First-principles data

α-cristobalite SiO2(101) with 4.9 single silanols per nm², reaction Ga-O-H* + SiH(NMe2)3 → Ga-O-SiH(NMe2)2* + HNMe2 (next cycle's ligand exchange; following O-H* + GaMe3 → O-GaMe2* + CH4 and then O-GaMe2* + H2O → O-GaMe(OH)* + CH4 and then O-GaMe(OH)* + H2O → O-Ga(OH)2* + CH4; the grafted Ga is bonded to one O and one OH of the surface), 1.63 nm² cell by HSE06-D3(BJ)//r2SCAN+rVV10 with a ωB97M-V cluster correction (remark: not checked against measurements; includes a rearrangement after desorption; the by-product is still bonded; the starting surface has a lower form) -> gaseous product desorption energy -0.38 eV
Ir(111) with 0.25 ML of O in fcc hollows, (2×2), band of the wag of CH2 bonded to two C (2 modes per cell) at the reacting site after the step Ru(EtCp)2 → C14H17Ru* + H* (Ru(EtCp)2 dissociates at a C-H bond of an ethyl's CH3), in-plane cell area of 1.0 nm² by DFT-PBEsol (remark: not checked against measurements; the product may have lower forms) -> out-of-plane IR intensity per cell 0.1 km/mol
the reaction Ni(CO)4* → Ni(CO)3* + CO* on Al/Ni-terminated NiAl(110) precovered with 4.3 C2H5 per nm², 0.94 nm² cell by RPBE//rev-vdW-DF2 (remark: the layer rearranges into a higher form than its reference, and a lower one may exist; the reactant is unbound in this method, so this means little) -> energy barrier for the surface reaction from the adsorbed initial state 0.17 eV
decomposition of ScBr₂* to ScBr* and Br* on the Sc/Si-terminated (010) surface of ScSi indexed with c < a < b by rev-vdW-DF2 -> transition-state Sc–Br bond length for the bond being broken 4.26 Å, absolute value of the transition-state imaginary frequency, frozen slab 23 1/cm, net QTAIM charge on the adsorbate in the transition state -0.66 e, ΔE_ZPE‡ for the forward reaction -0.01 eV
bare amorphous Al2O3, C atom (in C2H5O; bonded to 2 H, O and C) of reacted EtOH (split into C2H5O (on Al) and H (on O)), coverage 0.90 per nm² by r2SCAN ΔSCF on r2SCAN+rVV10 geometries (remark: not checked against measurements; one small patch, and a learned potential made the glass; other products may be lower) -> shift in C 1s binding energy relative to C bonded to 2 H, O and C in gas-phase ethanol -0.56 eV, initial-state part of the C 1s shift (relative to C bonded to 2 H, O and C in gaseous EtOH) 0.41 eV, final-state (screening) part of the C 1s shift (relative to C bonded to 2 H, O and C in gaseous EtOH) -0.97 eV
low-density a-InGaZnO₄ model with ρ = 4.75 g·cm⁻³, H atom (neighbours In at 1.76 Å (which has 3 O), In at 2.37 Å (4 O); nearest O at 2.40 and 2.79 Å) at an O vacancy holding one H (charge 0; as H on metal; the missing O was bonded to 3 In; nearest metals In at 2.2 Å, In at 2.3 Å, In at 2.4 Å, Zn at 3.2 Å and In at 3.7 Å) by DFT-r2SCAN (remark: a learned potential made the glass; it may ionize in a larger cell; this form is never the stable one in HSE06) -> s contribution to the local spin moment in the PAW sphere 0.004 electrons
4H-carborundum, pair made of a magnesium atom occupying a silicon lattice site and antisite silicon on the carbon sublattice, 4H polytype, charge +4, Cs symmetry, local vibrational mode: the highest of 2 found about its light atoms, mostly of atoms other than the defect's Si, in a phonon gap by HSE06 at r2SCAN's lattice (remark: its lab check passed, but had no case like this; further local modes may be missing) -> harmonic vibrational wavenumber 676 1/cm
gas-phase Mo(CH₂CHCHCH₂)₂ + SiH₄ → MoH(CH₂CHCHCH₂)₂(SiH₃) oxidative addition transition state, on the triplet surface by ωB97X-D3(BJ) -> imaginary frequency magnitude 104 1/cm, sum of Hirshfeld atomic charges Σq over the fragment from reactant 1 0.04 e, sum of atomic spin populations over the first reactant 1.83
reaction RuCl₂(CO)₃(g) + SiH₃N(CH₃)₂(g) → Ru(N(CH₃)₂)Cl(CO)₃(g) + SiH₃Cl(g) (ligand exchange) by collision-limit rate theory on ωB97M-V//ωB97X-D3(BJ) (remark: not checked against measurements; no saddle was found, and the real rate may be far lower; the pair may be trapped as a complex) -> decadic logarithm of an upper limit on the reaction rate constant in cm³ per molecule per second at 100 °C in the high-pressure limit -11.6, decadic logarithm of an upper limit on the reaction rate constant in cm³ per molecule per second at 200 °C in the high-pressure limit -11.4, decadic logarithm of an upper limit on the reaction rate constant in cm³ per molecule per second at 300 °C in the high-pressure limit -11.3, decadic logarithm of an upper limit on the reaction rate constant in cm³ per molecule per second at 400 °C in the high-pressure limit -11.2
single Mo atom adsorbed on a pseudomorphic Pd bilayer on Cu(100) by DFT-PBEsol (remark: the same calculation in r2SCAN+rVV10 missed its lab check on metal adatoms; the adatom is partly embedded, or the surface buckles under it; probably depends on the cell's size; functionals disagree on its spin; the added element's arrangement is assumed) -> adatom adsorption energy, E_ads = E(slab+atom) − E(slab) − E(atom) -6.865 eV
rutile germanium(IV) oxide (P4₂/mnm, no. 136), manganese atom occupying a germanium lattice site, charge 0, spin 3/2, about D2h symmetry, nucleus: O with 2 Ge at 1.88 Å and 1 Mn at 1.91 Å, 1.91 Å from the atom with the most spin, mean of 2 alike by DD-PBE0 on HSE06 geometries -> ¹⁷O hyperfine coupling (A_xx + A_yy + A_zz)/3 2.72 MHz, ¹⁷O anisotropic hfi parameter (A∥ − a)/2 2.22 MHz, nuclear quadrupole coupling constant of ¹⁷O 8.07 MHz, atomic spin population (Voronoi partitioning) 0.000 electrons
Si₀.₅Ge₀.₅(100)-p(2×2) (clean, asymmetric-dimer model), C atom (bonded to 3 H and C; one of 2 alike) of intact adsorbed iPrOH, adsorbed at a surface density of 0.82 × 10¹⁴ per cm² by r2SCAN on r2SCAN+rVV10 geometries (remark: one random arrangement of the alloy) -> Bader charge on C in the ground state -0.02 e, Bader atomic charge q(C) in the core-hole final state, hole charge counted -1.12 e, core-hole-induced increase in the adsorbate's Bader electron count (overestimates CT) 0.15, range of initial-state C 1s core-level shifts among like atoms (max − min) 0.26 eV
elemental silicon, pair made of a substitutional gallium dopant and manganese at an interstitial site, charge 0, spin 2, about Cs symmetry, nucleus: Si with 3 Si at 2.35 to 2.39 Å, 1 Ga at 2.47 Å and 1 Mn at 2.70 Å, 2.7 Å from the atom with the most spin, mean of 2 alike by r2SCAN on HSE06 geometries -> atomic spin population (Voronoi partitioning) 0.044 electrons
Ruddlesden-Popper Sr4Hf3O10, (001) film at 0% biaxial strain, space group P21/c, the ideal Ruddlesden-Popper cell's axes a ≤ b by r2SCAN+rVV10 (remark: this method missed its lab check; the Ruddlesden-Popper cell can't hold tilts that may lower it; r2SCAN+rVV10 missed a lab check of how strain shifts anatase's soft mode) -> soft-mode frequency (E ∥ a) 130 1/cm, frequency of the soft mode polarized along b 130 1/cm, soft-mode frequency along the c axis 147 1/cm, relative contribution of the soft mode to the lattice dielectric constant along a 0.12, b-axis soft-mode contribution normalized to the b-axis ionic dielectric constant 0.12, soft-mode fraction of the ionic dielectric tensor component ε_ion,cc 0.17
B-La co-doped wurtzite AlN with 12.5% B and 12.5% La on the cation sites, stress-free, one Al₃₆B₆La₆N₄₈ SQS, homogeneous ferroelectric reversal along the path through the layered-hexagonal nonpolar reference by HSE06 on r2SCAN+rVV10 geometries -> computed E_gap (at the transition state) 2.53 eV
In dangling bond (backed by two P and one O) with added OH near the interface of HfO2 on In-terminated InP(001), depth 1.0 Å in InP from interface 2, between its lower cation-terminated (001) face and HfO₂ by DFT-HSE06 (remark: one site in one model; the passivant also bonds to other atoms; its depth differs with its charge) -> total spin magnetic moment (q = 0) 0.00 μ_B
reaction MoO2(acac)2* → MoO(acac)2* + O* on Mo(110) precovered with 4.6 O per nm², 1.75 nm² cell, acac: acetylacetonate by optB88-vdW//rev-vdW-DF2 (remark: the same calculation in rev-vdW-DF2 missed its lab check on clean surfaces' barriers; the barrier may be too high, as the path starts above the reactants' lowest state; the saddle has no imaginary mode on a rigid slab) -> energy barrier for the surface reaction from the adsorbed initial state 0.51 eV, transition-state level on the energy profile, with the gas-phase reactant as zero -4.97 eV
zircon-type ZrSiO₄, pair made of an aluminum atom occupying a silicon lattice site and a vacancy on the oxygen sublattice, charge +2, spin 1/2, about C1 symmetry, nucleus: Al with 4 O at 1.69 to 1.85 Å, part of the defect, 2.83 Å from the atom with the most spin by DD-PBE0 on HSE06 geometries (remark: the isotropic part lacks core polarization) -> isotropic component of the aluminum-27 hyperfine interaction 0.02 MHz, ²⁷Al dipolar hyperfine coupling b (A_∥ = a_iso + 2b) 0.77 MHz
amorphous In-Ga-Zn oxide (In:Ga:Zn = 5:1:6), O atom (bonded to 2 In, 1 Ga and 1 Zn; 3.20 Å from the defect) at an O vacancy (charge +2; the missing O was bonded to 1 In and 3 Zn; nearest metals Zn at 2.2 Å, In at 2.3 Å, Zn at 2.3 Å, Zn at 2.9 Å and Zn at 3.7 Å) by LAK on r2SCAN geometries (remark: such values missed their lab check; a learned potential made the glass; includes a lasting rearrangement of the glass) -> NQCC C_Q for ¹⁷O -1.66 MHz
glassy Ga₂O₃, O atom (bonded to 3 Ga at 1.84 to 1.89 Å) (the 3rd highest in coupling of 4 such), non-defective cell, melt-quench realization 5 by DFT-r2SCAN (remark: such values missed their lab check; a learned potential made the glass) -> NQCC C_Q for ¹⁷O 5.87 MHz, asymmetry η_Q of the quadrupole coupling tensor 0.44
tetragonal hafnium(IV) silicate (I4₁/amd, no. 141), pair made of a boron atom occupying a silicon lattice site and a titanium atom occupying a hafnium lattice site, charge -1, C2v symmetry, local vibrational mode: the 3rd highest of 4, in a phonon gap by DFT-r2SCAN -> kinetic energy distribution (KED) fraction for the B atom in the defect 0.65, fraction of the mode's kinetic energy on an O atom 1.52 Å from the defect's B (larger fraction of 2 such atoms) 0.07, mode kinetic energy fraction on O at 1.52 Å from the defect B atom (lower value of 2 such neighbors) 0.07, fraction of the mode's kinetic energy on an O atom 1.48 Å from the defect's B (larger fraction of 2 such atoms) 0.03, mode kinetic energy fraction on O at 1.48 Å from the defect B atom (lower value of 2 such neighbors) 0.03, kinetic energy fraction of the mode localized on a Ti atom near the defect 0.02
LaCl3(10-10), reaction La* + Cl* + CF3COOH(g) → La(CF3COO)* + HCl(g) at a top La atom (originally bonded to 8 Cl), 1.96 nm² cell by HSE06-D3(BJ)//r2SCAN+rVV10 (remark: not checked against measurements) -> reaction energy of ligand uptake -0.34 eV
Co on Si's site near the interface of pseudomorphic Si0.75Ge0.25 on Si(001), 2.1-Å depth into Si₀.₇₅Ge₀.₂₅ relative to interface 1, bonded to 4 Si atoms by DFT-HSE06 (remark: one site in one model) -> total spin magnetic moment (q = +1) 0.00 μ_B, shortest bond length of the Co atom, to Si, charge state +1 2.243 Å, IAO charge of the Co atom, charge state +1 0.46 e, Hirshfeld spin moment of the Co atom carrying the most spin, charge state +1 1.30 μ_B
atomic H adsorbed on Co/Si-terminated CoSi(100) precovered with 17.9 H per nm², 1.17 nm² cell by rev-vdW-DF2 (remark: this method missed its lab check on clean surfaces) -> formation energy referenced to gas-phase H₂ -0.02 eV, adsorption energy difference from the bare surface (positive if weaker) 0.20 eV